| formula | space group | system | functional | result | observed |
|---|---|---|---|---|---|
| wurtzite BP | - | - | WC | elastic modulus C13 28.74 GPa; elastic modulus C33 465.7 GPa; elastic modulus C44 134.2 GPa; ν (Hill average) 0.136; estimated Vickers hardness (empirical correlation) 24.78 GPa; longitudinal sound speed in the polycrystalline material 11.39 km/s | BP (F-43m): Poisson's ratio 0.19; BP (sphalerite, F-43m): Knoop hardness 3200 kgf/mm², or 31.38 GPa |
| In3AlP2As2 | R3m | uniaxial strain ∥ [1-100]: -0.75% | PBE | atomic volume 26 Å³ per atom | - |